Computed values

- monoclinic ZrO2 in P21/c, Ge on Zr's site next to a vacancy of O, charge -1, spin 1/2, on the O site with 3 Zr at a mean 2.09 Å, about C1 symmetry, nucleus: Zr with 6 O at 2.03 to 2.19 Å, 3.5 Å from the atom with the most spin: HSE06 hybrid DFT (remark: the isotropic part is numerically unsure by about 3 MHz; the isotropic part lacks core polarization) A(⁹¹Zr) principal value (smallest in magnitude) -19.0 MHz, zirconium-91 principal hyperfine coupling (intermediate in magnitude) -22.0 MHz, largest-magnitude principal value of the ⁹¹Zr hyperfine tensor -34.7 MHz